Task: estimate the LAK result for a Ta atom occupying a Ti lattice site (Ta_Ti) in C3Mo2Nb3Ti (space group P3m1) (1-in-4 replacement) (remark: doubtful: it includes the strain energy of another functional's geometry).
Answer: substitution energy -0.1 eV

Q: What does GGA-PBEsol give for a neutral Zn vacancy (4-fold site) in CaZn2AsBi (space group P3m1) (30-atom cell)?
A: The density of states within about 0.4 eV of the Fermi level is 0.171 states/eV per atom.

Task: estimate the EAM (force field) result for Al4AuCu(110) surface (space group Cmme) (thickness t = 6.6 Å).
Answer: surface energy 1.0 J/m2

Task: estimate the revPBE result for the neutral Hf vacancy (V_Hf) in a sheet of hafnium nitride iodide (in-plane strain ε_xx = ε_yy = -2%, 24 atoms per cell) (remark: doubtful).
Answer: work function 5.3 eV

Task: estimate the LAK result for C4Ta3Zr (space group Pm-3m) (remark: doubtful: it includes the strain energy of another functional's geometry).
Answer: energy of mixing from TaC and ZrC in the Fm-3m structure -5.374 meV/atom

Task: estimate the PBE0@PBE result for O4SiSn(010) surface (space group Cmmm) (thickness t = 6.4 Å).
Answer: ionization potential 9.3 eV

Q: What does AM05 give for CsCl-type AuLu(110) surface (thickness t = 15.0 Å)?
A: The work function is 3.1 eV.

Q: What does HSE06+D3(BJ) give for Cs5AgSe2S (space group Cm) (remark: doubtful: it includes the strain energy of another functional's geometry)?
A: The energy of mixing from Cs5AgSe3 and Cs5AgS3 in the P31m structure is -0.541 meV/atom.

Q: What does GGA-PBE give for the neutral Al vacancy (V_Al) (4-fold site) in Al4Ba (space group I4/mmm) (Ba-rich case, periodic cell with 25 atoms) (remark: doubtful: it includes the strain energy of another functional's geometry)?
A: The formation energy is 0.8 eV.

Task: estimate the LDA result for c-boron nitride(110) surface (thickness t = 9.0 Å) (remark: doubtful: it includes the strain energy of another functional's geometry).
Answer: surface energy 3.4 J/m2

Q: What does GGA-PBEsol give for the (11-20) surface of LiPd (space group P-6m2) (5.5 Å film)?
A: The mean distance to the nearest neighbour is 2.588 Å, the distance between the film's outermost nuclei is 4.746 Å and the shortest distance between two atoms is 2.522 Å.

Task: estimate the RPBE result for the (100) surface of In5P4As (space group Imm2) (6.4 Å film) (remark: doubtful: it includes the strain energy of another functional's geometry).
Answer: surface energy 0.5 J/m2